Relaxed structures from a DFT study of O on C's site at the threading edge (a-type) dislocation in SiC (P63mc)

They can include metastable forms and reference structures, such as a clean host or a free molecule. Learned potentials proposed many of the starting structures, and made any amorphous part.

The defect in the perfect supercell (C239OSi240, charge +1, net moment 1 μB), relaxed in r2SCAN:
480
Lattice="15.3883 -15.992 0 15.3883 15.992 0 0 0 10.0766" pbc="T T T"
Si 13.841 -13.336 0.007
Si 21.541 -5.329 -0.001
Si 24.616 -5.333 0.003
Si 20 -2.666 0
Si 23.074 -2.667 0.003
Si 26.145 -2.673 0.008
Si 18.462 0 -0.001
Si 21.535 -0.001 0.002
Si 24.603 -0.003 0.006
Si 27.659 -0.012 0.016
Si 16.927 2.665 -0.001
Si 20.002 2.666 0
Si 23.077 2.665 0.002
Si 26.153 2.663 0.004
Si 15.389 5.33 0
Si 18.465 5.331 0
Si 21.542 5.332 0
Si 24.619 5.331 0
Si 10.77 7.992 0.001
Si 13.848 7.994 0.001
Si 16.927 7.996 0
Si 12.3 10.65 0.006
Si 15.383 10.658 0.004
Si 18.463 10.662 -0.001
Si 13.819 13.3 0.016
Si 16.916 13.325 0.008
Si 30.558 -0.125 0.112
C 16.932 -13.356 1.849
C 3.055 0.018 1.848
C 13.849 -13.333 1.891
C 12.31 -10.665 1.887
C 15.389 -10.672 1.879
C 18.47 -10.663 1.881
C 7.692 -7.995 1.887
C 10.771 -7.998 1.886
C 13.85 -8.002 1.884
C 16.927 -8 1.883
C 20.005 -7.997 1.885
C 6.152 -5.327 1.885
C 9.232 -5.331 1.885
C 12.31 -5.334 1.885
C 15.387 -5.334 1.885
C 18.464 -5.333 1.886
C 21.541 -5.332 1.888
C 24.617 -5.333 1.891
C 4.609 -2.659 1.88
C 7.693 -2.665 1.883
C 10.772 -2.667 1.884
C 13.849 -2.668 1.886
C 16.925 -2.667 1.887
C 20.001 -2.667 1.888
C 23.077 -2.667 1.891
C 26.152 -2.669 1.897
C 6.158 0.003 1.88
C 9.235 -0.001 1.883
C 12.312 -0.001 1.885
C 15.388 -0.001 1.887
C 18.463 -0.001 1.888
C 21.538 -0.001 1.89
C 24.613 -0.002 1.894
C 27.685 -0.006 1.905
C 4.624 2.669 1.88
C 7.7 2.666 1.882
C 10.775 2.665 1.885
C 13.851 2.665 1.887
C 16.927 2.665 1.888
C 20.003 2.666 1.889
C 23.08 2.665 1.89
C 26.158 2.664 1.892
C 6.159 5.332 1.883
C 9.235 5.33 1.886
C 12.312 5.331 1.887
C 15.389 5.331 1.888
C 18.465 5.332 1.888
C 21.542 5.332 1.888
C 24.62 5.33 1.888
C 7.694 7.996 1.887
C 10.771 7.994 1.889
C 13.849 7.996 1.89
C 16.926 7.997 1.889
C 20.003 7.998 1.888
C 12.305 10.657 1.894
C 15.386 10.662 1.892
C 18.463 10.664 1.888
C 13.837 13.319 1.905
C 16.922 13.33 1.891
C 30.743 -0.019 1.95
Si 15.379 -14.223 2.519
Si 13.845 -11.552 2.518
Si 16.93 -11.549 2.5
Si 9.231 -8.884 2.518
Si 12.309 -8.886 2.517
Si 15.388 -8.886 2.513
Si 18.467 -8.88 2.515
Si 21.546 -8.881 2.516
Si 7.693 -6.219 2.516
Si 10.771 -6.221 2.517
Si 13.849 -6.222 2.516
Si 16.926 -6.219 2.516
Si 20.003 -6.218 2.518
Si 23.079 -6.219 2.52
Si 6.156 -3.553 2.514
Si 9.234 -3.556 2.515
Si 12.311 -3.556 2.516
Si 15.387 -3.555 2.517
Si 18.463 -3.554 2.518
Si 21.538 -3.555 2.521
Si 24.613 -3.557 2.525
Si 1.528 -0.892 2.519
Si 4.62 -0.887 2.5
Si 7.701 -0.89 2.514
Si 10.776 -0.891 2.516
Si 13.851 -0.89 2.517
Si 16.926 -0.89 2.518
Si 20 -0.889 2.52
Si 23.073 -0.89 2.524
Si 26.144 -0.893 2.531
Si 3.09 1.784 2.508
Si 6.167 1.78 2.513
Si 9.24 1.776 2.515
Si 12.314 1.776 2.517
Si 15.389 1.776 2.518
Si 18.464 1.776 2.52
Si 21.54 1.776 2.521
Si 24.615 1.775 2.523
Si 27.689 1.772 2.527
Si 4.625 4.448 2.513
Si 7.7 4.444 2.515
Si 10.775 4.442 2.517
Si 13.851 4.441 2.519
Si 16.927 4.442 2.519
Si 20.003 4.442 2.52
Si 23.079 4.442 2.52
Si 26.156 4.441 2.52
Si 9.233 7.107 2.519
Si 12.31 7.106 2.52
Si 15.388 7.107 2.52
Si 18.465 7.107 2.52
Si 21.542 7.108 2.519
Si 10.766 9.769 2.523
Si 13.845 9.77 2.523
Si 16.925 9.771 2.521
Si 20.003 9.773 2.518
Si 12.298 12.429 2.531
Si 15.379 12.433 2.527
Si 18.463 12.437 2.518
Si 29.206 -0.906 2.558
C 15.392 -14.214 4.416
C 13.849 -11.553 4.412
C 16.93 -11.555 4.397
C 9.231 -8.885 4.413
C 12.31 -8.887 4.412
C 15.389 -8.889 4.408
C 18.466 -8.884 4.408
C 21.544 -8.884 4.41
C 7.692 -6.218 4.411
C 10.77 -6.221 4.411
C 13.849 -6.223 4.41
C 16.926 -6.222 4.41
C 20.003 -6.22 4.412
C 23.08 -6.22 4.414
C 6.153 -3.551 4.408
C 9.232 -3.554 4.41
C 12.31 -3.557 4.411
C 15.387 -3.557 4.411
C 18.464 -3.556 4.413
C 21.54 -3.555 4.415
C 24.617 -3.555 4.419
C 1.542 -0.885 4.416
C 4.615 -0.883 4.397
C 7.697 -0.889 4.407
C 10.774 -0.89 4.41
C 13.85 -0.891 4.412
C 16.926 -0.89 4.413
C 20.002 -0.89 4.415
C 23.078 -0.89 4.418
C 26.154 -0.891 4.425
C 3.081 1.779 4.4
C 6.16 1.779 4.406
C 9.236 1.776 4.409
C 12.313 1.776 4.411
C 15.389 1.776 4.413
C 18.465 1.776 4.414
C 21.542 1.776 4.415
C 24.619 1.776 4.418
C 27.697 1.774 4.421
C 4.621 4.444 4.406
C 7.697 4.443 4.409
C 10.774 4.442 4.412
C 13.85 4.442 4.413
C 16.927 4.442 4.414
C 20.004 4.442 4.414
C 23.081 4.442 4.415
C 26.158 4.44 4.415
C 9.233 7.107 4.413
C 12.31 7.108 4.415
C 15.388 7.108 4.415
C 18.465 7.108 4.414
C 21.542 7.108 4.413
C 10.769 9.772 4.417
C 13.847 9.774 4.418
C 16.925 9.774 4.415
C 20.003 9.775 4.412
C 12.305 12.436 4.425
C 15.385 12.44 4.421
C 18.463 12.441 4.412
C 29.231 -0.891 4.455
Si 13.843 -13.327 5.037
Si 16.932 -13.322 5.019
Si 12.306 -10.662 5.036
Si 15.387 -10.662 5.028
Si 18.472 -10.657 5.025
Si 7.692 -7.996 5.036
Si 10.769 -7.997 5.036
Si 13.848 -7.998 5.034
Si 16.927 -7.996 5.033
Si 20.007 -7.993 5.034
Si 6.154 -5.331 5.034
Si 9.232 -5.332 5.035
Si 12.31 -5.333 5.035
Si 15.387 -5.332 5.035
Si 18.465 -5.331 5.036
Si 21.542 -5.33 5.038
Si 24.618 -5.332 5.041
Si 4.616 -2.666 5.028
Si 7.696 -2.666 5.032
Si 10.773 -2.667 5.034
Si 13.85 -2.667 5.035
Si 16.925 -2.666 5.036
Si 20.002 -2.666 5.038
Si 23.077 -2.666 5.041
Si 26.152 -2.669 5.046
Si 0.005 0.003 5.049
Si 3.085 0.001 5.019
Si 6.164 0.002 5.024
Si 9.239 -0.001 5.032
Si 12.314 -0.001 5.035
Si 15.389 -0.001 5.036
Si 18.464 -0.001 5.038
Si 21.539 -0.001 5.04
Si 24.614 -0.001 5.044
Si 4.627 2.67 5.026
Si 7.703 2.668 5.032
Si 10.777 2.665 5.035
Si 13.852 2.665 5.036
Si 16.927 2.665 5.037
Si 20.003 2.665 5.039
Si 23.078 2.665 5.04
Si 26.154 2.665 5.042
Si 6.162 5.334 5.032
Si 9.237 5.331 5.035
Si 12.313 5.33 5.037
Si 15.389 5.33 5.038
Si 18.465 5.33 5.038
Si 21.541 5.331 5.038
Si 24.617 5.331 5.038
Si 7.696 7.997 5.037
Si 10.772 7.995 5.039
Si 13.849 7.994 5.04
Si 16.926 7.995 5.039
Si 20.003 7.995 5.037
Si 12.306 10.658 5.043
Si 15.386 10.658 5.042
Si 18.464 10.659 5.037
Si 16.924 13.322 5.037
Si 27.687 -0.001 5.055
Si 13.842 13.319 5.055
C 13.85 -13.331 6.928
C 16.941 -13.314 6.92
C 12.311 -10.665 6.925
C 15.393 -10.667 6.92
C 18.471 -10.655 6.915
C 7.692 -7.995 6.925
C 10.771 -7.998 6.924
C 13.851 -8.001 6.923
C 16.928 -7.998 6.922
C 20.006 -7.993 6.922
C 6.153 -5.327 6.923
C 9.232 -5.331 6.923
C 12.311 -5.334 6.923
C 15.388 -5.333 6.923
C 18.465 -5.332 6.924
C 21.542 -5.33 6.926
C 24.619 -5.331 6.929
C 4.615 -2.659 6.92
C 7.695 -2.665 6.921
C 10.773 -2.668 6.923
C 13.849 -2.668 6.924
C 16.926 -2.667 6.925
C 20.002 -2.666 6.926
C 23.079 -2.666 6.929
C 26.156 -2.666 6.934
C 3.096 0.005 6.92
C 6.165 0.001 6.915
C 9.239 -0.001 6.921
C 12.313 -0.002 6.923
C 15.388 -0.001 6.925
C 18.464 -0.001 6.926
C 21.54 -0.001 6.928
C 24.618 -0.001 6.932
C 27.698 0 6.941
C 4.626 2.67 6.917
C 7.701 2.666 6.92
C 10.776 2.665 6.923
C 13.851 2.665 6.925
C 16.927 2.665 6.926
C 20.003 2.665 6.927
C 23.081 2.665 6.929
C 26.159 2.663 6.931
C 6.16 5.334 6.921
C 9.236 5.331 6.924
C 12.312 5.331 6.926
C 15.389 5.331 6.926
C 18.465 5.332 6.926
C 21.542 5.331 6.927
C 24.62 5.33 6.927
C 7.695 7.997 6.925
C 10.772 7.996 6.927
C 13.849 7.997 6.928
C 16.926 7.998 6.927
C 20.003 7.998 6.926
C 12.308 10.661 6.932
C 15.386 10.663 6.931
C 18.464 10.664 6.925
C 13.849 13.328 6.941
C 16.924 13.33 6.929
C 0.03 0.018 6.983
Si 15.385 -12.439 7.541
Si 18.488 -12.419 7.542
Si 16.93 -9.77 7.549
Si 20.013 -9.764 7.55
Si 3.076 -1.78 7.541
Si 6.161 -1.776 7.549
Si 1.592 0.919 7.48
Si 4.646 0.897 7.542
Si 7.708 0.89 7.549
Si 6.17 3.561 7.55
Si 12.305 -12.438 7.559
Si 10.769 -9.774 7.556
Si 13.849 -9.776 7.551
Si 9.232 -7.108 7.555
Si 12.31 -7.11 7.554
Si 15.388 -7.108 7.553
Si 18.466 -7.106 7.554
Si 21.545 -7.104 7.556
Si 4.615 -4.441 7.552
Si 7.695 -4.443 7.553
Si 10.773 -4.444 7.554
Si 13.849 -4.444 7.555
Si 16.926 -4.443 7.555
Si 20.003 -4.442 7.557
Si 23.08 -4.442 7.56
Si 26.156 -4.445 7.563
Si 9.237 -1.778 7.553
Si 12.312 -1.778 7.554
Si 15.388 -1.778 7.556
Si 18.463 -1.777 7.557
Si 21.539 -1.777 7.56
Si 24.615 -1.778 7.563
Si 27.691 -1.781 7.568
Si 10.778 0.888 7.554
Si 13.852 0.888 7.556
Si 16.926 0.888 7.557
Si 20.001 0.888 7.559
Si 23.076 0.888 7.561
Si 26.151 0.888 7.567
Si 29.229 0.891 7.571
Si 9.241 3.556 7.554
Si 12.315 3.554 7.556
Si 15.39 3.554 7.557
Si 18.465 3.554 7.558
Si 21.541 3.554 7.559
Si 24.617 3.554 7.56
Si 7.701 6.223 7.554
Si 10.775 6.219 7.557
Si 13.851 6.218 7.558
Si 16.927 6.219 7.558
Si 20.003 6.219 7.557
Si 23.08 6.22 7.557
Si 9.233 8.885 7.559
Si 12.309 8.882 7.561
Si 15.387 8.883 7.56
Si 18.465 8.884 7.557
Si 21.542 8.885 7.556
Si 13.845 11.544 7.567
Si 16.925 11.546 7.559
Si 15.386 14.207 7.571
O 1.897 1.094 9.275
C 15.407 -12.482 9.437
C 18.495 -12.415 9.441
C 13.856 -9.789 9.447
C 16.931 -9.778 9.445
C 20.015 -9.765 9.445
C 9.233 -7.109 9.45
C 12.313 -7.115 9.449
C 15.388 -7.112 9.448
C 18.466 -7.11 9.448
C 4.608 -4.429 9.447
C 7.693 -4.441 9.448
C 10.772 -4.446 9.449
C 13.849 -4.445 9.449
C 16.925 -4.444 9.45
C 6.155 -1.772 9.445
C 9.234 -1.778 9.447
C 12.311 -1.779 9.449
C 3.051 -1.739 9.437
C 4.653 0.9 9.441
C 7.709 0.891 9.444
C 10.778 0.888 9.448
C 6.17 3.561 9.444
C 9.24 3.555 9.448
C 7.7 6.222 9.449
C 12.314 -12.444 9.454
C 10.773 -9.776 9.451
C 21.545 -7.105 9.45
C 20.002 -4.443 9.451
C 23.079 -4.443 9.454
C 26.155 -4.446 9.457
C 15.387 -1.778 9.45
C 18.463 -1.778 9.452
C 21.539 -1.777 9.454
C 24.613 -1.779 9.458
C 27.685 -1.784 9.462
C 13.851 0.888 9.45
C 16.926 0.888 9.451
C 20 0.889 9.453
C 23.072 0.889 9.455
C 26.138 0.886 9.461
C 29.188 0.887 9.461
C 12.314 3.554 9.45
C 15.389 3.554 9.452
C 18.465 3.555 9.452
C 21.542 3.555 9.453
C 24.62 3.554 9.454
C 10.774 6.218 9.451
C 13.851 6.219 9.453
C 16.927 6.221 9.453
C 20.004 6.222 9.452
C 23.081 6.221 9.452
C 9.233 8.884 9.453
C 12.307 8.878 9.455
C 15.388 8.886 9.454
C 18.465 8.889 9.452
C 21.54 8.89 9.45
C 13.837 11.534 9.461
C 16.925 11.556 9.454
C 15.363 14.173 9.461
Si 16.973 -13.252 10.062
Si 12.309 -10.665 10.075
Si 15.396 -10.667 10.07
Si 18.482 -10.637 10.071
Si 7.692 -7.994 10.075
Si 10.771 -7.998 10.074
Si 13.852 -8.002 10.072
Si 16.927 -7.994 10.071
Si 20.009 -7.988 10.073
Si 6.153 -5.326 10.073
Si 9.234 -5.332 10.073
Si 12.312 -5.334 10.073
Si 15.387 -5.332 10.073
Si 18.464 -5.33 10.074
Si 4.617 -2.656 10.07
Si 7.698 -2.667 10.071
Si 10.775 -2.668 10.072
Si 13.85 -2.667 10.073
Si 16.925 -2.666 10.075
Si 3.167 0.003 10.062
Si 6.186 0.001 10.071
Si 9.245 -0.001 10.071
Si 12.315 -0.001 10.073
Si 15.389 -0.001 10.075
Si 4.646 2.681 10.072
Si 7.708 2.668 10.071
Si 10.779 2.665 10.073
Si 13.852 2.665 10.075
Si 6.166 5.339 10.071
Si 9.238 5.331 10.074
Si 12.313 5.33 10.075
Si 7.696 7.998 10.075
Si 20.003 7.997 10.075

The defect in the perfect supercell (C239OSi240), relaxed in r2SCAN:
480
Lattice="15.3883 -15.992 0 15.3883 15.992 0 0 0 10.0766" pbc="T T T"
Si 6.15 -5.332 0.002
Si 24.628 -5.332 0.003
Si 4.605 -2.667 0.005
Si 7.684 -2.665 0
Si 23.093 -2.665 0
Si 26.172 -2.667 0.006
Si 3.045 0.001 0.007
Si 6.137 -0.001 0.002
Si 9.222 -0.002 -0.001
Si 21.556 -0.002 -0.001
Si 24.64 -0.001 0.003
Si 27.733 0.001 0.008
Si 10.766 2.66 -0.001
Si 13.848 2.659 0
Si 16.93 2.659 0
Si 20.011 2.66 0
Si 9.23 5.326 -0.001
Si 12.309 5.322 0.001
Si 15.389 5.321 0.002
Si 18.469 5.322 0.001
Si 21.547 5.326 -0.001
Si 10.773 7.99 0.003
Si 13.85 7.984 0.005
Si 16.928 7.984 0.005
Si 20.005 7.99 0.003
Si 15.389 10.646 0.013
Si 12.315 10.655 0.01
Si 18.462 10.655 0.01
Si 13.853 13.329 0.023
Si 16.924 13.329 0.022
O 15.394 -15.408 1.469
C 13.826 -13.25 1.862
C 16.952 -13.248 1.862
C 12.3 -10.632 1.875
C 15.389 -10.63 1.873
C 18.478 -10.631 1.875
C 7.694 -7.998 1.887
C 10.766 -7.983 1.883
C 13.847 -7.979 1.88
C 16.931 -7.979 1.88
C 20.012 -7.983 1.883
C 6.151 -5.334 1.891
C 9.227 -5.326 1.887
C 12.306 -5.322 1.884
C 15.389 -5.321 1.883
C 18.471 -5.322 1.884
C 21.551 -5.326 1.887
C 24.627 -5.334 1.891
C 4.599 -2.673 1.893
C 7.681 -2.665 1.889
C 10.764 -2.663 1.887
C 13.847 -2.662 1.886
C 16.93 -2.662 1.886
C 20.013 -2.663 1.887
C 23.096 -2.665 1.889
C 26.178 -2.673 1.894
C 2.946 -0.024 1.902
C 6.112 -0.005 1.889
C 9.213 -0.002 1.888
C 12.303 -0.002 1.888
C 15.389 -0.001 1.887
C 18.475 -0.002 1.888
C 21.564 -0.003 1.888
C 24.666 -0.005 1.89
C 27.832 -0.024 1.903
C 4.596 2.659 1.882
C 7.681 2.66 1.887
C 10.764 2.659 1.888
C 13.847 2.659 1.889
C 16.93 2.659 1.889
C 20.014 2.659 1.888
C 23.097 2.66 1.887
C 26.182 2.659 1.882
C 6.151 5.329 1.884
C 9.228 5.323 1.888
C 12.307 5.319 1.89
C 15.389 5.318 1.891
C 18.471 5.319 1.89
C 21.55 5.323 1.888
C 24.627 5.329 1.884
C 7.695 7.994 1.887
C 10.769 7.983 1.891
C 13.847 7.975 1.893
C 16.93 7.975 1.893
C 20.009 7.983 1.891
C 12.307 10.634 1.898
C 15.389 10.615 1.9
C 18.47 10.634 1.898
C 13.847 13.248 1.899
C 16.929 13.25 1.898
Si 15.39 -14.042 2.432
Si 13.837 -11.497 2.503
Si 16.941 -11.496 2.503
Si 9.234 -8.883 2.516
Si 12.305 -8.864 2.511
Si 15.389 -8.86 2.508
Si 18.473 -8.863 2.511
Si 21.543 -8.883 2.516
Si 7.691 -6.219 2.519
Si 10.767 -6.21 2.516
Si 13.848 -6.206 2.514
Si 16.93 -6.206 2.514
Si 20.011 -6.21 2.516
Si 23.086 -6.219 2.519
Si 6.144 -3.554 2.522
Si 24.633 -3.554 2.523
Si 9.224 -3.55 2.519
Si 12.306 -3.547 2.517
Si 15.389 -3.547 2.516
Si 18.471 -3.547 2.517
Si 21.553 -3.55 2.519
Si 4.549 -0.894 2.519
Si 7.667 -0.889 2.52
Si 10.76 -0.888 2.518
Si 13.846 -0.887 2.518
Si 16.931 -0.887 2.518
Si 20.018 -0.887 2.518
Si 23.11 -0.89 2.52
Si 26.228 -0.894 2.519
Si 3.045 1.769 2.51
Si 6.136 1.773 2.515
Si 9.222 1.774 2.518
Si 12.305 1.774 2.519
Si 15.389 1.774 2.519
Si 18.472 1.774 2.519
Si 21.556 1.774 2.518
Si 24.642 1.773 2.515
Si 27.733 1.769 2.511
Si 4.609 4.443 2.512
Si 7.687 4.437 2.517
Si 10.767 4.435 2.52
Si 13.848 4.434 2.521
Si 16.93 4.434 2.521
Si 20.011 4.435 2.52
Si 23.09 4.437 2.517
Si 26.168 4.442 2.512
Si 9.23 7.1 2.52
Si 12.307 7.094 2.523
Si 15.389 7.092 2.524
Si 18.47 7.094 2.523
Si 21.547 7.1 2.52
Si 13.846 9.746 2.528
Si 16.931 9.746 2.528
Si 10.77 9.757 2.524
Si 20.007 9.758 2.524
Si 12.31 12.407 2.531
Si 15.388 12.379 2.528
Si 18.466 12.408 2.531
Si 1.375 -1.022 2.614
Si 29.4 -1.024 2.617
C 15.389 -14.241 4.326
C 13.852 -11.538 4.395
C 16.926 -11.537 4.395
C 9.235 -8.884 4.411
C 12.311 -8.875 4.405
C 15.389 -8.871 4.403
C 18.467 -8.875 4.405
C 21.543 -8.884 4.41
C 7.692 -6.22 4.414
C 10.769 -6.213 4.41
C 13.848 -6.209 4.408
C 16.929 -6.209 4.408
C 20.008 -6.213 4.41
C 23.085 -6.22 4.414
C 6.149 -3.557 4.417
C 9.227 -3.551 4.413
C 21.551 -3.551 4.413
C 24.629 -3.557 4.417
C 12.307 -3.548 4.411
C 15.389 -3.547 4.411
C 18.47 -3.548 4.412
C 4.606 -0.896 4.411
C 7.683 -0.889 4.414
C 10.765 -0.887 4.413
C 13.847 -0.886 4.412
C 16.93 -0.886 4.413
C 20.012 -0.887 4.413
C 23.094 -0.889 4.414
C 26.171 -0.896 4.412
C 3.071 1.769 4.403
C 6.147 1.774 4.41
C 9.226 1.775 4.413
C 12.307 1.775 4.414
C 15.389 1.775 4.414
C 18.471 1.775 4.414
C 21.552 1.775 4.413
C 24.631 1.774 4.41
C 27.706 1.769 4.404
C 4.611 4.442 4.407
C 7.689 4.439 4.412
C 10.768 4.437 4.414
C 13.848 4.436 4.415
C 16.929 4.436 4.415
C 20.009 4.437 4.414
C 23.088 4.439 4.412
C 26.166 4.442 4.407
C 9.231 7.102 4.415
C 12.309 7.098 4.417
C 15.389 7.097 4.418
C 18.468 7.098 4.417
C 21.546 7.102 4.415
C 10.772 9.763 4.42
C 13.849 9.757 4.423
C 16.928 9.758 4.423
C 20.005 9.763 4.42
C 12.315 12.421 4.428
C 15.388 12.419 4.428
C 18.462 12.421 4.428
C 1.547 -0.92 4.479
C 29.228 -0.921 4.481
Si 13.852 -13.325 4.998
Si 16.925 -13.325 4.998
Si 12.312 -10.653 5.027
Si 18.466 -10.652 5.027
Si 15.389 -10.648 5.023
Si 7.694 -7.998 5.037
Si 10.771 -7.99 5.033
Si 13.849 -7.985 5.03
Si 16.928 -7.985 5.03
Si 20.007 -7.99 5.033
Si 6.152 -5.334 5.04
Si 9.229 -5.328 5.036
Si 12.308 -5.324 5.034
Si 15.389 -5.323 5.033
Si 18.469 -5.324 5.034
Si 21.548 -5.328 5.037
Si 24.625 -5.335 5.04
Si 4.608 -2.671 5.042
Si 7.686 -2.666 5.038
Si 10.766 -2.663 5.036
Si 13.848 -2.662 5.035
Si 16.93 -2.662 5.035
Si 20.011 -2.663 5.036
Si 23.091 -2.666 5.039
Si 26.169 -2.672 5.043
Si 3.08 -0.01 5.041
Si 6.144 -0.003 5.035
Si 9.224 -0.001 5.037
Si 12.306 -0.001 5.037
Si 15.389 0 5.037
Si 18.471 -0.001 5.037
Si 21.553 -0.001 5.037
Si 24.634 -0.003 5.035
Si 27.697 -0.011 5.042
Si 4.609 2.663 5.029
Si 7.687 2.662 5.035
Si 10.767 2.661 5.037
Si 13.848 2.661 5.038
Si 16.93 2.661 5.038
Si 20.011 2.661 5.038
Si 23.091 2.662 5.036
Si 26.168 2.663 5.03
Si 6.152 5.33 5.033
Si 9.229 5.326 5.037
Si 12.308 5.323 5.04
Si 15.389 5.322 5.04
Si 18.469 5.323 5.04
Si 21.548 5.326 5.037
Si 24.625 5.33 5.033
Si 7.695 7.994 5.037
Si 10.771 7.987 5.041
Si 13.849 7.983 5.044
Si 16.928 7.983 5.044
Si 20.006 7.988 5.041
Si 12.312 10.647 5.048
Si 15.389 10.643 5.049
Si 18.465 10.647 5.048
Si 15.388 15.973 5.035
Si 13.851 13.3 5.072
Si 16.925 13.301 5.071
C 15.389 -15.972 6.925
C 13.854 -13.311 6.887
C 16.923 -13.311 6.886
C 12.311 -10.649 6.914
C 15.389 -10.647 6.911
C 18.467 -10.649 6.913
C 7.693 -7.997 6.926
C 10.77 -7.989 6.921
C 13.849 -7.986 6.918
C 16.928 -7.986 6.918
C 20.007 -7.989 6.921
C 6.151 -5.333 6.929
C 9.229 -5.328 6.925
C 12.308 -5.325 6.923
C 15.389 -5.324 6.922
C 18.469 -5.325 6.923
C 21.549 -5.328 6.925
C 24.626 -5.333 6.93
C 4.609 -2.667 6.932
C 7.687 -2.665 6.927
C 10.767 -2.663 6.925
C 13.848 -2.662 6.924
C 16.93 -2.662 6.924
C 20.011 -2.663 6.925
C 23.09 -2.665 6.928
C 26.168 -2.668 6.932
C 3.083 0 6.921
C 6.146 -0.001 6.927
C 9.226 -0.001 6.926
C 12.307 -0.001 6.926
C 15.389 -0.001 6.926
C 18.471 -0.001 6.926
C 21.552 -0.001 6.926
C 24.631 -0.001 6.927
C 27.695 0 6.922
C 4.612 2.665 6.919
C 7.688 2.663 6.925
C 10.768 2.661 6.926
C 13.848 2.66 6.927
C 16.929 2.66 6.927
C 20.01 2.661 6.926
C 23.089 2.663 6.925
C 26.165 2.665 6.92
C 6.154 5.331 6.922
C 9.231 5.327 6.926
C 12.309 5.323 6.928
C 15.389 5.322 6.929
C 18.468 5.323 6.928
C 21.547 5.327 6.926
C 24.624 5.331 6.922
C 7.696 7.995 6.926
C 10.773 7.99 6.93
C 13.85 7.985 6.932
C 16.928 7.985 6.932
C 20.005 7.99 6.93
C 15.389 10.649 6.938
C 12.315 10.654 6.937
C 18.462 10.654 6.937
C 13.859 13.319 6.96
C 16.919 13.319 6.959
Si 12.311 -12.426 7.535
Si 15.389 -12.425 7.53
Si 18.467 -12.426 7.534
Si 10.77 -9.766 7.55
Si 13.849 -9.761 7.546
Si 16.928 -9.761 7.545
Si 20.007 -9.765 7.55
Si 1.556 0.91 7.516
Si 29.222 0.91 7.517
Si 9.23 -7.104 7.555
Si 12.309 -7.1 7.552
Si 15.389 -7.099 7.551
Si 18.469 -7.1 7.552
Si 21.547 -7.104 7.555
Si 4.611 -4.446 7.563
Si 7.689 -4.442 7.558
Si 10.768 -4.439 7.555
Si 13.848 -4.438 7.554
Si 16.929 -4.438 7.554
Si 20.01 -4.439 7.555
Si 23.089 -4.442 7.559
Si 26.166 -4.446 7.564
Si 3.073 -1.776 7.567
Si 6.147 -1.778 7.56
Si 9.226 -1.777 7.557
Si 12.307 -1.777 7.556
Si 15.389 -1.776 7.556
Si 18.47 -1.777 7.556
Si 21.551 -1.777 7.558
Si 24.63 -1.778 7.561
Si 27.704 -1.777 7.567
Si 4.609 0.889 7.562
Si 7.686 0.886 7.557
Si 10.766 0.885 7.557
Si 13.848 0.885 7.557
Si 16.93 0.885 7.557
Si 20.011 0.885 7.557
Si 23.092 0.886 7.558
Si 26.168 0.889 7.563
Si 9.228 3.55 7.557
Si 12.308 3.547 7.558
Si 15.389 3.546 7.559
Si 18.47 3.547 7.558
Si 21.549 3.55 7.557
Si 6.151 3.554 7.553
Si 24.627 3.554 7.553
Si 7.694 6.218 7.556
Si 10.771 6.213 7.559
Si 13.849 6.209 7.561
Si 16.928 6.209 7.561
Si 20.007 6.213 7.559
Si 23.084 6.218 7.556
Si 9.236 8.882 7.559
Si 12.313 8.876 7.564
Si 15.389 8.872 7.565
Si 18.465 8.876 7.564
Si 21.542 8.882 7.559
Si 13.855 11.539 7.577
Si 16.923 11.54 7.577
Si 15.389 14.232 7.579
C 12.304 -12.415 9.429
C 15.389 -12.417 9.428
C 18.473 -12.414 9.429
C 10.767 -9.761 9.444
C 13.848 -9.758 9.44
C 16.93 -9.758 9.44
C 20.01 -9.761 9.443
C 9.228 -7.103 9.449
C 12.307 -7.099 9.446
C 15.389 -7.098 9.445
C 18.47 -7.099 9.446
C 21.549 -7.103 9.449
C 10.767 -4.439 9.45
C 13.848 -4.438 9.448
C 16.93 -4.438 9.448
C 20.011 -4.439 9.45
C 1.567 0.936 9.387
C 29.211 0.936 9.389
C 6.15 3.554 9.448
C 24.628 3.554 9.449
C 4.609 -4.445 9.458
C 7.687 -4.441 9.453
C 23.09 -4.441 9.453
C 26.168 -4.445 9.458
C 3.067 -1.775 9.46
C 6.144 -1.778 9.455
C 9.225 -1.778 9.452
C 12.306 -1.777 9.451
C 15.389 -1.777 9.45
C 18.471 -1.777 9.451
C 21.553 -1.778 9.452
C 24.633 -1.778 9.455
C 27.71 -1.775 9.461
C 4.598 0.887 9.461
C 7.681 0.885 9.453
C 10.764 0.884 9.452
C 13.847 0.884 9.452
C 16.93 0.884 9.452
C 20.013 0.884 9.453
C 23.096 0.885 9.453
C 26.179 0.887 9.462
C 9.227 3.549 9.452
C 12.307 3.546 9.453
C 15.389 3.545 9.454
C 18.47 3.546 9.453
C 21.55 3.549 9.452
C 7.694 6.218 9.45
C 10.771 6.213 9.454
C 13.849 6.208 9.455
C 16.928 6.208 9.455
C 20.006 6.213 9.454
C 23.083 6.218 9.45
C 9.237 8.882 9.454
C 12.314 8.878 9.458
C 15.389 8.872 9.459
C 18.463 8.878 9.458
C 21.541 8.882 9.454
C 13.859 11.549 9.468
C 16.918 11.549 9.467
C 15.389 14.281 9.512
Si 15.39 -15.856 9.931
Si 13.838 -13.288 10.045
Si 16.94 -13.288 10.045
Si 12.306 -10.642 10.062
Si 15.389 -10.64 10.061
Si 18.472 -10.642 10.062
Si 7.693 -7.996 10.075
Si 10.768 -7.987 10.071
Si 13.848 -7.983 10.068
Si 16.93 -7.983 10.068
Si 20.01 -7.987 10.07
Si 9.227 -5.327 10.075
Si 12.307 -5.324 10.072
Si 15.389 -5.323 10.071
Si 18.47 -5.324 10.072
Si 21.55 -5.327 10.075
Si 10.765 -2.663 10.075
Si 13.848 -2.663 10.074
Si 16.93 -2.663 10.074
Si 20.012 -2.663 10.075
Si 12.305 -0.002 10.075
Si 15.389 -0.002 10.075
Si 18.472 -0.002 10.075
Si 4.608 2.668 10.07
Si 7.686 2.663 10.074
Si 23.091 2.663 10.075
Si 26.169 2.668 10.07
Si 6.154 5.332 10.071
Si 24.624 5.332 10.072
Si 7.696 7.996 10.075
